{"formula": "Nb8Cu2O21(110) slab", "sg": "#12", "case": "top layer O, then O and CuNb, from the bulk band edges", "xc": "r2SCAN", "electron affinity [eV]": 4.5}
{"formula": "chalcopyrite ZnSnN2", "sg": "I-42d", "case": "interstitial N", "xc": "r2SCAN with HSE06 band edges", "remark": "further charges may be stable", "unpaired electrons (charge +2)": 1, "unpaired electrons (charge +1)": 2}
{"formula": "HgZnTe2", "sg": "I-42d", "case": "(102) surface, ending in Te over Hg2Zn2Te2, from the bulk band edges", "xc": "HSE06", "ionization energy [eV]": 5.4}
{"formula": "UAsP(001) slab", "sg": "#129", "case": "top layer half a layer of As, then U", "xc": "r2SCAN", "tensile surface stress averaged over directions [N/m]": 0.9}
{"formula": "AgCuAl2O4", "sg": "P-6m2", "case": "Al on Cu's site", "xc": "DD-RSH-CAM", "remark": "further charges may be stable", "transition level above valence band (+2/+1) [eV]": 1.26, "transition level below conduction band (+2/+1) [eV]": 1.85, "transition level above valence band (+1/0) [eV]": 2.39, "transition level below conduction band (+1/0) [eV]": 0.71}
{"formula": "SrZrP2O8", "sg": "#2", "case": "holmium atom occupying a strontium lattice site (Ho_Sr)", "xc": "r2SCAN with HSE06 band edges", "remark": "further charges may be stable", "unpaired electrons outside 4f shells (charge +1)": 0.00, "unpaired electrons outside 4f shells (charge 0)": 1}
{"formula": "GeSnSe (10.4% Ge)", "sg": "#62", "case": "disordered solid solution", "xc": "r2SCAN+rVV10", "formation energy [eV per atom]": -0.4}
{"formula": "m-HfO2", "case": "magnesium–tungsten complex (Mg_Hf–W_Hf)", "xc": "HSE06", "transition level above valence band (0/-1) [eV]": 3.29, "transition level below conduction band (0/-1) [eV]": 2.39, "transition level above valence band (-1/-2) [eV]": 4.00, "transition level below conduction band (-1/-2) [eV]": 1.69, "transition level above valence band (-2/-3) [eV]": 5.35, "transition level below conduction band (-2/-3) [eV]": 0.34}
{"formula": "Y2C3O9(111) slab", "sg": "#199", "case": "top layer 3 O, then 3 O and YC3O3, from the bulk band edges", "xc": "r2SCAN", "ionization energy [eV]": 8.5}
{"formula": "Li2PtH6", "sg": "Fm-3m", "case": "Ca on Li's site", "xc": "HSE06", "transition level above valence band (+1/0) [eV]": 3.86, "transition level below conduction band (+1/0) [eV]": 0.03}
{"formula": "GaAgTe2", "sg": "#122", "xc": "r2SCAN+rVV10 with HSE06 band edges", "p type limit above valence band [eV]": -0.29, "n type limit below conduction band [eV]": 0.53}
{"formula": "Y5Al3C4", "sg": "P4/mbm", "case": "Al migration by the interstitial mechanism, path: the easiest", "xc": "r2SCAN on a learned potential's paths", "migration barrier [eV]": 0.90}
{"formula": "Sn2SeS", "sg": "#160", "xc": "r2SCAN+rVV10", "formation energy [eV per atom]": -0.4}
{"formula": "C18H32MnN2O8P2(111) slab", "sg": "#2", "case": "top layer half a layer of H, then H", "xc": "r2SCAN+rVV10", "moment within spheres of topmost atoms (Mn) [μB]": 4.15}
{"formula": "Zn2VN3", "sg": "Cmc21", "case": "Zn on N's site, site 4a at 0 0.35 0.85", "xc": "HSE06", "remark": "further charges may be stable", "transition level above valence band (+3/+2) [eV]": 0.83, "transition level below conduction band (+3/+2) [eV]": 1.52, "transition level above valence band (+2/+1) [eV]": 1.48, "transition level below conduction band (+2/+1) [eV]": 0.87, "transition level above valence band (+1/0) [eV]": 1.94, "transition level below conduction band (+1/0) [eV]": 0.41}
{"formula": "Ti4BaO9", "sg": "#59", "case": "fluorine atom occupying an oxygen lattice site (F_O), site 4e at 0.25 0.6 0.94", "xc": "HSE06", "remark": "further charges may be stable", "emission width at 300 K (hole capture at charge 0) [eV]": 0.74}
{"formula": "CoMn3(001) slab", "sg": "#139", "case": "top layer Co, then Mn", "xc": "r2SCAN", "work function [eV]": 3.6}
{"formula": "BaSiN2", "sg": "#64", "case": "oxygen atom occupying a nitrogen lattice site (O_N), site 8f at 0 0.1 0.42, in the growth that favours it most", "xc": "r2SCAN with HSE06 band edges", "formation energy with Fermi level at valence band top (charge +1) [eV]": -1.57, "formation energy with Fermi level at valence band top (charge 0) [eV]": 2.00, "formation energy with Fermi level at valence band top (charge -1) [eV]": 4.79}
{"formula": "Ca2SiS4", "sg": "Pnma", "case": "Pm on Ca's site, site 4c at 0.23 0.25 0.48", "xc": "r2SCAN with HSE06 band edges", "remark": "further charges may be stable", "unpaired electrons outside 4f shells (charge +1)": 0.00, "unpaired electrons outside 4f shells (charge 0)": 1}
{"formula": "AlYBa2Se5", "sg": "#2", "case": "magnesium atom occupying an yttrium lattice site (Mg_Y)", "xc": "r2SCAN+rVV10 with HSE06 band edges", "zero phonon line (electron capture at charge 0) [eV]": 2.01, "relaxation energy (electron capture at charge 0) [eV]": 0.80, "mean phonon energy (electron capture at charge 0) [meV]": 21, "lower bound on the Huang Rhys factor (electron capture at charge 0)": 38.3, "classical barrier to nonradiative capture (electron capture at charge 0) [eV]": 0.45, "emission peak if radiative (electron capture at charge 0) [eV]": 1.21}
{"formula": "KBi2CuS4", "sg": "Cmc21", "case": "(130) surface, ending in Cu over K", "xc": "r2SCAN", "outer atoms move out from slab middle (Cu) [Å]": -1.74}
{"formula": "Mg4Te3S(010) slab", "sg": "#31", "case": "top layer Mg2Te2, then MgS", "xc": "r2SCAN+rVV10", "outer atoms move out from slab middle (Mg) [Å]": -0.55, "outer atoms move out from slab middle (Te) [Å]": 0.23}
{"formula": "InCuY", "sg": "#189", "case": "neutral copper-site vacancy (V_Cu), site 1a at 0 0 0, Cu-rich", "xc": "r2SCAN", "formation energy [eV]": 0.7}
{"formula": "DyAl3Cl12", "sg": "P3112", "case": "interstitial Cl", "xc": "r2SCAN+rVV10 with HSE06 band edges", "zero phonon line (electron capture at charge 0) [eV]": 4.30, "relaxation energy (electron capture at charge 0) [eV]": 1.35, "mean phonon energy (electron capture at charge 0) [meV]": 32, "lower bound on the Huang Rhys factor (electron capture at charge 0)": 42.6, "classical barrier to nonradiative capture (electron capture at charge 0) [eV]": 1.60, "emission peak if radiative (electron capture at charge 0) [eV]": 2.94}
{"formula": "ZnBa2Se3(100) slab", "sg": "#62", "case": "top layer half a layer of Ba, then Se, from the bulk band edges", "xc": "r2SCAN+rVV10", "electron affinity [eV]": 2.5}
{"formula": "chalcopyrite Ga2AsP", "sg": "#122", "case": "oxygen atom occupying a phosphorus lattice site (O_P)", "xc": "r2SCAN with HSE06 band edges", "transition level above valence band (+1/0) [eV]": 1.07, "transition level below conduction band (+1/0) [eV]": 0.98, "transition level above valence band (0/-1) [eV]": 1.43, "transition level below conduction band (0/-1) [eV]": 0.62}
{"formula": "AgSrAsO4", "sg": "#63", "case": "silicon atom occupying an arsenic lattice site (Si_As)", "xc": "r2SCAN with HSE06 band edges", "remark": "further charges may be stable", "emission width at 300 K (electron capture at charge 0) [eV]": 0.64}
{"formula": "14H-SiC(10-10) slab", "sg": "#156", "case": "top layer SiC (out of Si5C5), then Si3C3 (out of Si5C5) and Si4C4, from the bulk band edges", "xc": "HSE06", "electron affinity [eV]": 3.5, "experiment": "SiC (6H, P63mc): electron affinity = 3.7 eV (300 K)"}
{"formula": "PaCu2NaCl8", "sg": "#2", "xc": "r2SCAN+rVV10", "formation energy [eV per atom]": -1.6}
{"formula": "UO2Cl2", "sg": "Pnma", "case": "V on U's site, in equilibrium with the phases into which the crystal would decompose", "xc": "r2SCAN with HSE06 band edges", "formation energy with Fermi level in mid gap [eV]": 2.69}
{"formula": "Zn4SeS3", "sg": "#160", "case": "sulfur on the selenium site (S_Se), in the growth that favours it most", "xc": "r2SCAN with HSE06 band edges", "formation energy with Fermi level in mid gap [eV]": -0.09}
{"formula": "InCaF5", "sg": "#15", "case": "fluorine-site vacancy (V_F), site 8f at 0.24 0.03 0.63", "xc": "DD-RSH-CAM", "remark": "further charges may be stable", "transition level above valence band (+1/0) [eV]": 8.80, "transition level below conduction band (+1/0) [eV]": 2.91, "transition level above valence band (0/-1) [eV]": 9.14, "transition level below conduction band (0/-1) [eV]": 2.57}